| Compound | Space group | Theory | Remark | Energy of mixing from MgZn5O6 and MgCd5O6 in the Cm structure [meV/atom] |
|---|---|---|---|---|
| magnesium zinc cadmium oxide MgZn$_{3}$Cd$_{2}$O$_{6}$ | Cm | HSE06 hybrid DFT | doubtful: it includes the strain energy of another functional's geometry | 11.68 |